Simulation summary

formula, symmetry, case, theory, remark, result
CsCl-type USb, -, "(110) face, 13.0 Å film", MGGAC, -, mean density of states in a window of roughly ±0.2 eV centred on EF 0.637 states/eV per atom; spin polarisation near the Fermi level 69.03 %; maximum local spin moment 2.910 μB
ordered Mg0.25Cd0.25Zn0.5O, No. 82, "substitutional gallium impurity at the cadmium site, 1 in 5", r²SCAN+D3(BJ), doubtful, substitution energy -1.38 eV
KLaTi2O6, Imm2, "Zr substituting for La, 1 in 4", PBEsol, -, theoretical largest gap near EF 2.274 eV; theoretical occupied-unoccupied gap 0.000 eV
SnGeO3, No. 14, "nanosheet, 2 layers", HSEsol+SOC, -, theoretical VBM–CBM gap 3.05 eV
WNb4HfC4, No. 2, "neutral carbon-site vacancy (next to 1 Hf, 3 Nb and 2 W), 30-atom cell", PBEsol, -, mean density of states in a window of roughly ±0.4 eV centred on EF 0.406 states/eV per atom
Sn2Ge2STe3, P-1, -, r²SCAN, -, volume per atom 27.9 Å^3/atom
cotunnite HfO2, Pnma, "(010) surface, 4.9 Å film", HSE06, -, surface formation energy 0.91 J m⁻²
Pb2GeBr6, No. 162, -, vdW-DF3-opt1, -, volume per atom 32.7 Å^3/atom
VMoS3Se, No. 25, "neutral sulfur-site vacancy (site 2 of 3), 24-atom cell", rVV10, -, mean density of states in a window of roughly ±0.4 eV centred on EF 0.523 states/eV per atom
ZnCuNiY, No. 160, "neutral yttrium antisite on the copper site, 32-atom cell, from the pure elements", HSE06, doubtful: it includes the strain energy of another functional's geometry, E_form 1.51 eV
GaCo4Sc5, No. 123, "(110) face, 8.8 Å film", HSE06, -, theoretical VBM–CBM gap 0.00 eV
ordered Mg0.5Zn0.5S0.25Se0.25Te0.5, No. 81, -, r²SCAN, -, formation energy per atom -0.99 eV per atom
TaMoSSe3, P3m1, -, PBEsol+DMFT, -, largest paramagnetic-state d-shell local moment at long times 0.047 μB; max. instantaneous d moment 1.761 μB
GaAl4As2Sb3, I-4m2, "Ge substituting for Ga, 1 in 5", PBEsol, -, substitution energy 1.22 eV
Cu6CaAs2, No. 123, "neutral arsenic interstitial, 36-atom cell", r²SCAN, -, mean density of states in a window of roughly ±0.4 eV centred on EF 0.306 states/eV per atom
Ga2Mo2C, No. 194, "substitutional tin impurity at the gallium site, 1 in 16", HSE06, -, substitution energy 0.31 eV
Th3P4-type Th3Sb4, -, "substitutional sulfur impurity at the antimony site, 1 in 16", PBEsol, doubtful, substitution energy -1.21 eV
BiPdHf, No. 189, -, PBEsol, -, mean density of states in a window of roughly ±0.4 eV centred on EF 0.621 states/eV per atom
PtCoFe14, No. 221, -, r²SCAN, -, mean density of states in a window of roughly ±0.4 eV centred on EF 0.589 states/eV per atom; spin polarisation near the Fermi level -54.39 %; maximum local spin moment 2.887 μB
Ga6AlN7, Cm, "neutral Ga vacancy (site 3 of 6), 28-atom cell", PBEsol, -, cell spin magnetic moment 3 μB; maximum local spin moment 0.506 μB
MnRu2Sb, Fm-3m, "Cr substituting for Mn, 1 in 8", PBEsol, -, mean density of states in a window of roughly ±0.4 eV centred on EF 0.545 states/eV per atom; spin polarisation near the Fermi level 89.53 %; cell spin magnetic moment 31.09 μB; maximum local spin moment 3.544 μB
Ta2W3S9Se, R3m, "neutral W vacancy (site 1 of 3), 45-atom cell", rVV10, -, mean density of states in a window of roughly ±0.4 eV centred on EF 0.400 states/eV per atom
Co3Al2NiPt4, No. 38, -, r²SCAN, -, magnetic moment 0.66 Bohr magnetons per atom
Y3NiIn5, P-62m, "(10-10) surface, 19.1 Å film", PBEsol, -, theoretical VBM–CBM gap 0.00 eV
Pt4TiSe10, No. 164, "neutral platinum interstitial, 45-atom cell, from the pure elements", PET-OMat-S (machine-learned potential), doubtful: it includes the strain energy of another functional's geometry, E_form 0.70 eV
Ni8Ta5, No. 166, -, PBEsol, -, elastic tensor component C33 383.7 GPa; elastic tensor component C44 32.21 GPa; Poisson's ratio from the Hill-averaged bulk and shear moduli 0.370; vL (polycrystal) 4.912 km s⁻¹; transverse acoustic velocity vT in polycrystalline form 2.230 km s⁻¹; ΘD (elastic) 317.1 K
Pd2LaBaP2, No. 164, "(11-20) face, 8.4 Å film", r²SCAN+SOC, doubtful, mean density of states in a window of roughly ±0.2 eV centred on EF 0.610 states/eV per atom
CdZn2CuSc3Si2, No. 38, -, r²SCAN, -, mass per unit volume 5.396 g cm⁻³; mean nearest-neighbor separation 2.604 Å; unit cell dimension a 4.076 Å; unit-cell edge length b 11.30 Å; c lattice constant 6.652 Å; average nearest-neighbor distance around Zn (CN = 12) 2.855 Å
TlHBr2, -, "(100)-cut slab, about 7 Å thick (on the ordered crystal's own axes), with I for the outermost Br", BEEF-vdW, -, ionisation energy 6.04 eV
Zr2HfN3, No. 187, "neutral nitrogen interstitial, 48-atom cell", HSE06, -, mean density of states in a window of roughly ±0.4 eV centred on EF 0.193 states/eV per atom
Ag2SiSeTe2, No. 8, "substitutional tin impurity at the silicon site, 1 in 6", r²SCAN, -, unit cell dimension a 7.531 Å; unit-cell edge length b 13.22 Å; c lattice constant 6.974 Å; average bond length at the dopant site (4 nearest neighbors) 2.690 Å; relative change in volume per atom 1.788 %
Pt4In, I4/m, "(100) surface, 9.4 Å film", r²SCAN, -, surface formation energy 1.65 J m⁻²